First-principles data

PBr2Cl11 [C2] by r2SCAN+D4 → enthalpy of formation -0.44 eV atom⁻¹
CrFeCoO4 [Imma, no. 74] by r²SCAN → average volume per atom 10.2 Å³/atom
double perovskite TaInCa2O6 by r²SCAN → volumetric mass density 6.28 g/cm^3, energy relative to competing phases -12 meV atom⁻¹, atomisation energy per atom 6.14 eV atom⁻¹
Bi2O3 [Pna21, no. 33] by r²SCAN → magnetization M 0.00 μB per atom